Compound	Space group	System	Method	Result
As<sub>2</sub>Ga<sub>3</sub>P	No. 44	-	SevenNet-l3i5 (machine-learned potential)	lowest optical phonon at the zone centre (negative if imaginary) 82.57 cm⁻¹
Fe<sub>2</sub>Ni<sub>2</sub>Pt	No. 107	-	PET-OMat-S (machine-learned potential)	lowest optical phonon at the zone centre (negative if imaginary) 92.99 cm⁻¹
half-Heusler BiCoZr	-	-0.5% axial strain in the [001] direction	PBEsol	lowest optical phonon at the zone centre (negative if imaginary) 178.1 cm⁻¹; mean electronic relative permittivity 20.06; long-wavelength refractive index (mean over directions) 4.479
IrPtW<sub>2</sub>	No. 25	-	PBE	lowest optical phonon at the zone centre (negative if imaginary) 99.96 cm⁻¹
Cd<sub>3</sub>Hg<sub>3</sub>S<sub>4</sub>Se<sub>2</sub>	No. 156	-	Stillinger-Weber (force field)	lowest optical phonon at the zone centre (negative if imaginary) 29.54 cm⁻¹
Al<sub>2</sub>InScSe<sub>6</sub>	No. 146	-	MACE-MPA-0 (machine-learned potential)	lowest optical phonon at the zone centre (negative if imaginary) 62.50 cm⁻¹
fluorite-type PtSn<sub>2</sub>	No. 225	-	PBEsol	lowest optical phonon at the zone centre (negative if imaginary) 135.9 cm⁻¹
AlPS4	P-42c	-	PBE+D3(BJ)	lowest optical phonon at the zone centre (negative if imaginary) 69.37 cm⁻¹; mean electronic relative permittivity 4.649; long-wavelength refractive index (mean over directions) 2.156; birefringence (extraordinary less ordinary index) -0.023